Simulation summary

Pt4Pd4MgCd (C2/m, #12)
functional: PBEsol
remark: doubtful: it relaxed to a cell whose proportions differ from the given one's by over 8%
average volume per atom: 15.2 Å^3/atom

AsH (Ama2, #40)
functional: rev-vdW-DF2
remark: doubtful: it relaxed to a cell whose proportions differ from the given one's by over 8%
average volume per atom: 16.4 Å^3/atom

CdI2Cl (C2, #5)
functional: LDA
average volume per atom: 35.6 Å^3/atom

YInSe2 (R-3m, #166)
functional: PBEsol
average volume per atom: 27.1 Å^3/atom

Sr3CaAg8 (Cm)
functional: r²SCAN
average volume per atom: 24.9 Å^3/atom

RhIr2Al4 (R-3m, #166)
functional: r²SCAN
average volume per atom: 14.8 Å^3/atom

BaSrCaFeO5 (Imm2, #44), pressure: 8 GPa
functional: r²SCAN
remark: doubtful: the cell isn't fully relaxed
average volume per atom: 13.1 Å^3/atom

TiAs (P6_3/mmc, #194), +3% [11-20] uniaxial strain
functional: LAK
average volume per atom: 18.0 Å^3/atom